| crystal | symmetry | case | theory | remark | isotropic ⁶⁹Ga hyperfine coupling a [MHz] | axial ⁶⁹Ga hyperfine coupling b (A∥ = a + 2b) [MHz] |
|---|---|---|---|---|---|---|
| wurtzite GaN | No. 186 | nickel in an interstitial position, charge +2, spin 1, about C3v symmetry, nucleus: Ga with 4 N at 1.94 to 1.99 Å, 3.79 Å from the atom with the most spin, mean of 3 alike | DD-PBE0 on HSE06 geometries | the isotropic part lacks core polarization | -0.31 | 0.78 |
| InGaZnO4 | P2/m | Se on O's site, Ga and Zn ordered in rows, charge +3, spin 1/2, on the O site with 1 Ga and 3 In at a mean 2.15 Å, about C1 symmetry, nucleus: Ga with 4 O at 1.81 to 1.93 Å and 1 Se at 2.63 Å, 2.63 Å from the atom with the most spin | PBEsol on HSE06 geometries | this charge is never the stable one; the isotropic part lacks core polarization | -11.9 | 2.72 |
| beta-Ga2O3 | C2/m | interstitial C, charge +3, spin 1/2, about Cs symmetry, nucleus: Ga with 4 O at 1.79 to 1.97 Å, 2.4 Å from the atom with the most spin, mean of 2 alike | DD-PBE0 on HSE06 geometries | this charge is never the stable one; the isotropic part lacks core polarization | -47.2 | 3.89 |
| cubic GaAs | - | nitrogen in an interstitial position, charge 0, spin 1/2, about C2v symmetry, nucleus: Ga with 1 N at 1.92 Å and 3 As at 2.42 to 2.56 Å, 3.01 Å from the atom with the most spin, mean of 2 alike | HSE06 | the isotropic part lacks core polarization | 140 | 5.60 |